Computed values

When the gas-phase reaction BiHMe2 → BiMe2 + H is calculated with PBE0-D3(BJ), the length of the Bi-H bond to the dissociating ligand before dissociation is 1.794 angstrom, the total Wiberg-Mayer bond order to the leaving ligand is 0.96, the reciprocal of the compliance constant of the bond that breaks is 190 N/m, the Bader fragment charge of the leaving ligand before dissociation is -0.31 e and the De to unrelaxed fragments is 263 kJ/mol.